First-principles data

VO2 (P-1)
functional: r2SCAN+U
energy offset ΔE to the next same-spin valence band: 0.01 eV